Calculated properties

formula & space group & theory & result & expt. \\
\hline
A15 V$_{3}$Sb & - & revTPSS & calculated band gap 0.00 eV & band gap = 0 eV (A15, a metal, no gap) \\
intermetallic TaW$_{2}$Mo & Immm & DFT-HSE06 & enthalpy of formation -0.13 eV/atom & - \\